Calculated properties

Compound; System; Functional; Remark; Result
non-crystalline In-Ga oxide of metal composition In:Ga = 3:1; "O atom (neighbours Ga at 1.80 Å (which has 4 O), In at 2.16 Å (6 O), In at 2.18 Å (5 O); 2.98 Å from the defect) at an O vacancy (charge +2; the missing O was bonded to 2 In and 1 Ga; nearest metals In at 2.5 Å, In at 2.6 Å, Ga at 2.9 Å, Ga at 3.1 Å and In at 3.5 Å), 1 eV broadening, energy scale calibrated to ZnO's measured peak"; LAK with a full core hole on r²SCAN geometries; "such values missed their lab check; a learned potential made the glass"; "O K-edge onset energy (σ = 0.25 Mb) 531.36 eV; center of mass of the O K-edge XAS spectrum between 528 and 548 eV 538.34 eV; photon energy of the 1st of 4 absorption maxima at the oxygen K edge 533.4 eV; photon energy of O K-edge absorption peak 2 of 4 536.1 eV; O K-edge XANES peak position (peak 3 of 4) 538.3 eV; location of the 4th of 4 maxima in the O K-edge absorption cross-section 540.4 eV"
non-crystalline In-Zn oxide of metal composition In:Zn = 1:3; O atom (neighbours Zn at 1.94 Å (which has 5 O), In at 2.08 Å (5 O), In at 2.16 Å (6 O)), defect-free, quenched sample 2, 1 eV broadening, energy scale calibrated to ZnO's measured peak; LAK with a full core hole on r²SCAN geometries; "such values missed their lab check; a learned potential made the glass"; "O K-edge onset energy (σ = 0.25 Mb) 531.44 eV; center of mass of the O K-edge XAS spectrum between 528 and 548 eV 538.11 eV; photon energy of the 1st of 3 absorption maxima at the oxygen K edge 533.2 eV; photon energy of O K-edge absorption peak 2 of 3 535.3 eV; O K-edge XANES peak position (peak 3 of 3) 545.8 eV"